Simulation summary

formula & space group & system & functional & remark & result \\
\hline
orthorhombic HfZr$_{2}$Rh$_{6}$Ga$_{3}$ & Immm & - & r2SCAN & - & volume per atom 15.4 Å^3/atom \\
rhombohedral AlBNAs & R3m & biaxially strained by -3% in the (11$\bar{2}$0) plane & revM11 & - & calculated VBM–CBM gap 5.31 eV \\
tetragonal MgAgCu$_{2}$ & I4/mmm & - & PBEsol & - & ⟨ρλ⟩ (orientational average) 7.923 10⁻¹⁶ Ω m²; in-plane ρλ product 8.127 10⁻¹⁶ Ω m²; c-axis resistivity–mean free path product 7.544 10⁻¹⁶ Ω m²; polycrystalline Poisson's ratio ν (Hill average) 0.329; longitudinal sound speed in the polycrystalline material 4.632 km/s; speed of sound (shear waves, polycrystal) 2.338 km/s \\
tetragonal CaAg$_{3}$Si & I4mm & - & r2SCAN+SOC & - & volume per atom 20.5 Å^3/atom \\
cubic BaSrAlTaO$_{6}$ & F$\bar{4}$3m & - & B3LYP & - & calculated VBM–CBM gap 5.47 eV \\
Li2CdSnSe2Te2 & C2 & - & LDA & - & volume per atom 27.6 Å^3/atom \\
trigonal RbNaHgF$_{6}$ & P312 & cell parameters taken from CsNaHgF$_{6}$ & SevenNet-0 (machine-learned potential) & without LO-TO splitting & maximum zone-center phonon frequency (no LO-TO splitting) 326 cm⁻¹ \\
B4N3P & Pm & - & PBEsol & - & low-frequency dielectric constant 9.3 \\